1. monoclinic TiCrS4 [P2/m, No. 10]: r2SCAN+rVV10 exfoliation energy (E_exf) 19.6 meV/Å², E_exf per atom 63 meV/atom, E_exf (lower-energy stacking) 22.9 meV/Å², single-layer electronic density of states at the Fermi energy 0.32 per eV per atom, work function of the layer 6.43 eV
2. orthorhombic palladium diselenide [Pbca, No. 61]: r2SCAN+rVV10 exfoliation energy (E_exf) 26.4 meV/Å², E_exf per atom 150 meV/atom, ionization potential (IP) of the isolated layer 5.61 eV, electron affinity of an isolated layer 4.00 eV
3. GeAsTe [Pnna]: r2SCAN+rVV10 exfoliation energy (E_exf) 16.6 meV/Å², E_exf per atom 76 meV/atom, ionization potential (IP) of the isolated layer 5.38 eV
4. tetragonal oxovanadium(V) phosphate [P4/nmm, No. 129]: r2SCAN+rVV10 exfoliation energy (E_exf) 22.5 meV/Å², E_exf per atom 61 meV/atom, ionization potential (IP) of the isolated layer 8.05 eV, electron affinity of an isolated layer 6.06 eV
5. monoclinic InAg3Br8 [C2/m, No. 12]: r2SCAN+rVV10 exfoliation energy (E_exf) 14.4 meV/Å², E_exf per atom 65 meV/atom, single-layer electronic density of states at the Fermi energy 0.54 per eV per atom, work function of the layer 6.54 eV
6. FePdSe4 [C2/m]: r2SCAN+rVV10 exfoliation energy (E_exf) 28.2 meV/Å², E_exf per atom 109 meV/atom, work function of the layer 5.31 eV, net magnetic moment of the monolayer 1.99 μB per formula unit, layer height h from lowest to highest nucleus 2.72 Å
7. monoclinic InHCl4 [C2/c, No. 15]: r2SCAN+rVV10 (remark: The exfoliation energy lies outside the usual range, so it may be wrong) exfoliation energy (E_exf) 4.7 meV/Å², E_exf per atom 15 meV/atom, E_exf (lower-energy stacking) 12.9 meV/Å², ionization potential (IP) of the isolated layer 8.34 eV, electron affinity of an isolated layer 3.92 eV
8. trigonal Pt2TeS6 [P-31m, No. 162]: r2SCAN+rVV10 exfoliation energy (E_exf) 18.3 meV/Å², E_exf per atom 68 meV/atom, E_exf (lower-energy stacking) 20.2 meV/Å²
9. Sc2S3 [P-3m1]: r2SCAN+rVV10 exfoliation energy (E_exf) 15.6 meV/Å², E_exf per atom 37 meV/atom, E_exf (lower-energy stacking) 17.0 meV/Å², ionization potential (IP) of the isolated layer 7.39 eV
10. CdMn2Br6 [P-31m]: r2SCAN+U+rVV10 exfoliation energy (E_exf) 12.5 meV/Å², E_exf per atom 55 meV/atom, ionization potential (IP) of the isolated layer 7.00 eV, electron affinity of an isolated layer 3.40 eV
11. orthorhombic HfSe5 [Cmcm, No. 63]: r2SCAN+rVV10 exfoliation energy (E_exf) 16.9 meV/Å², E_exf per atom 64 meV/atom, work function of the layer 5.12 eV, layer height h from lowest to highest nucleus 5.16 Å, layer-to-layer distance in the crystal 6.87 Å
12. monoclinic NiP2S6 [C2, No. 5]: r2SCAN+rVV10 exfoliation energy (E_exf) 17.7 meV/Å², E_exf per atom 56 meV/atom, ionization potential (IP) of the isolated layer 6.34 eV, electron affinity of an isolated layer 5.76 eV
13. trigonal Ti2HfSe6 [P-31m, No. 162]: r2SCAN+rVV10 exfoliation energy (E_exf) 20.6 meV/Å², E_exf per atom 78 meV/atom, ionization potential (IP) of the isolated layer 5.48 eV
14. VS2 [P63/mmc]: r2SCAN+rVV10 exfoliation energy (E_exf) 14.4 meV/Å², E_exf per atom 44 meV/atom, E_exf (lower-energy stacking) 22.0 meV/Å², ionization potential (IP) of the isolated layer 5.72 eV
15. orthorhombic titanium nitride fluoride [Pmmn, No. 59]: r2SCAN+rVV10 exfoliation energy (E_exf) 24.5 meV/Å², E_exf per atom 49 meV/atom, ionization potential (IP) of the isolated layer 6.59 eV, electron affinity of an isolated layer 5.61 eV, layer height h from lowest to highest nucleus 4.27 Å
16. monoclinic CdTlCl2F [P21/m, No. 11]: r2SCAN+rVV10 exfoliation energy (E_exf) 13.7 meV/Å², E_exf per atom 51 meV/atom, exfoliation energy of the unrelaxed monolayer 17.0 meV/Å², ionization potential (IP) of the isolated layer 7.28 eV
17. monoclinic Sn2MnO2Br2 [C2/m, No. 12]: r2SCAN+U+rVV10 exfoliation energy (E_exf) 18.3 meV/Å², E_exf per atom 58 meV/atom, ionization potential (IP) of the isolated layer 5.94 eV
18. rhombohedral MoNa2Cl6 [R-3, No. 148]: r2SCAN+U+rVV10 exfoliation energy (E_exf) 10.8 meV/Å², E_exf per atom 47 meV/atom, ionization potential (IP) of the isolated layer 7.65 eV, electron affinity of an isolated layer 6.36 eV
19. PdTeSe4 [C2/m]: r2SCAN+rVV10 exfoliation energy (E_exf) 22.7 meV/Å², E_exf per atom 94 meV/atom, E_exf (lower-energy stacking) 23.8 meV/Å², ionization potential (IP) of the isolated layer 5.28 eV
20. monoclinic MnSeS [C2/m, No. 12]: r2SCAN+rVV10 exfoliation energy (E_exf) 18.6 meV/Å², E_exf per atom 64 meV/atom, E_exf (lower-energy stacking) 19.5 meV/Å², ionization potential (IP) of the isolated layer 5.40 eV
21. monoclinic C7H7CoNO6 [C2/c, No. 15]: r2SCAN+rVV10 exfoliation energy (E_exf) 31.3 meV/Å², E_exf per atom 83 meV/atom, exfoliation energy of the unrelaxed monolayer 39.0 meV/Å², ionization potential (IP) of the isolated layer 4.90 eV
22. tetragonal MnYB [P4/nmm, No. 129]: r2SCAN+rVV10 exfoliation energy (E_exf) 122.1 meV/Å², E_exf per atom 255 meV/atom, single-layer electronic density of states at the Fermi energy 0.65 per eV per atom, work function of the layer 3.55 eV, net magnetic moment of the monolayer 1.56 μB per formula unit
23. trigonal nickel(IV) oxide [P-3m1, No. 164]: r2SCAN+U+rVV10 exfoliation energy (E_exf) 22.1 meV/Å², E_exf per atom 49 meV/atom, ionization potential (IP) of the isolated layer 9.14 eV, electron affinity of an isolated layer 6.96 eV
24. trigonal Rh3SBr7 [P3m1, No. 156]: r2SCAN+rVV10 exfoliation energy (E_exf) 16.9 meV/Å², E_exf per atom 69 meV/atom, ΔV_vac across the monolayer 0.20 eV, layer height h from lowest to highest nucleus 2.87 Å
25. monoclinic V8MgO20 [Pm, No. 6]: r2SCAN+U+rVV10 exfoliation energy (E_exf) 27.2 meV/Å², E_exf per atom 33 meV/atom, ionization potential (IP) of the isolated layer 7.04 eV, electron affinity of an isolated layer 6.81 eV
26. triclinic Sb3SeS3 [P-1, No. 2]: r2SCAN+rVV10 exfoliation energy (E_exf) 19.5 meV/Å², E_exf per atom 66 meV/atom, single-layer electronic density of states at the Fermi energy 0.11 per eV per atom, work function of the layer 4.84 eV, layer height h from lowest to highest nucleus 6.28 Å
27. rhombohedral Sr3Sb2Te2S4 [R-3m, No. 166]: r2SCAN+rVV10 exfoliation energy (E_exf) 19.0 meV/Å², E_exf per atom 27 meV/atom, ionization potential (IP) of the isolated layer 5.53 eV
28. monoclinic SnSbTe3 [P21/m, No. 11]: r2SCAN+rVV10 exfoliation energy (E_exf) 21.1 meV/Å², E_exf per atom 66 meV/atom, single-layer electronic density of states at the Fermi energy 0.42 per eV per atom, work function of the layer 4.98 eV, layer height h from lowest to highest nucleus 7.41 Å
29. tetragonal SnNi5Se2 [I4/mmm, No. 139]: r2SCAN+rVV10 exfoliation energy (E_exf) 29.6 meV/Å², E_exf per atom 50 meV/atom, single-layer electronic density of states at the Fermi energy 0.41 per eV per atom, work function of the layer 4.87 eV, layer height h from lowest to highest nucleus 6.53 Å
30. monoclinic ZrCu2Se3 [P21/m, No. 11]: r2SCAN+rVV10 exfoliation energy (E_exf) 18.4 meV/Å², E_exf per atom 64 meV/atom, ionization potential (IP) of the isolated layer 5.06 eV, electron affinity of an isolated layer 4.51 eV
31. orthorhombic PuI2Br [Immm, No. 71]: r2SCAN+rVV10 exfoliation energy (E_exf) 11.8 meV/Å², E_exf per atom 76 meV/atom, ionization potential (IP) of the isolated layer 5.99 eV
32. AsP [R3m]: r2SCAN+rVV10 exfoliation energy (E_exf) 13.9 meV/Å², E_exf per atom 79 meV/atom, exfoliation energy of the unrelaxed monolayer 30.4 meV/Å², ΔV_vac across the monolayer 0.47 eV